Simulation summary

Within r2SCAN+D3(BJ), the neutral I vacancy (VI) (site 1 of 2) in hexagonal silver monoiodide [P6<sub>3</sub>mc, No. 186] (I-rich environment, 32 atoms per supercell) is found to have a defect formation energy of 3.09 eV.